Calculated properties

Task: estimate the r2SCAN+rVV10 result for a surface O atom (bonded to 3 Hf, and to Ti of the adsorbate; 1.3 Å below the adsorbate-free surface's top heavy atom) beside the adsorbed product of the step O-Ti(OiPr)3* + H2O → O-Ti(OH)(OiPr)2* + iPrOH (earlier: Ti(OiPr)4 binds at O-H and loses OiPr as iPrOH) on HfO2(-111) (monoclinic, hydroxylated, 2.3 terminal OH nm⁻² + 2.3 bridging OH nm⁻²) (coverage = 0.76/nm2) (remark: the product may have lower forms).
Answer: smallest bond length d(O–Hf) 2.19 Å, longest O–Hf bond 2.23 Å and O–Ti bond length to the adsorbate 2.05 Å